The (010) surface of HfZrO4 (space group Pc) (5.0 Å film) was studied in HSE06@PBE, where its conduction band minimum below the vacuum level equals 3.21 eV.